## Al₃Sc (scandium trialuminide) [Pm3̄m], L12, balanced biaxial stretching of the (111) plane (equal strains), normal direction free to relax
DFT (r2SCAN) results
strain energy at 0.8% biaxial strain: 1.5 meV atom⁻¹
strain energy at 2% biaxial strain: 9.2 meV atom⁻¹
strain energy at 4% biaxial strain: 34.0 meV atom⁻¹
strain energy at 6% biaxial strain: 70.6 meV atom⁻¹
strain energy at 8% biaxial strain: 116.9 meV atom⁻¹
strain energy at 10% biaxial strain: 170.3 meV atom⁻¹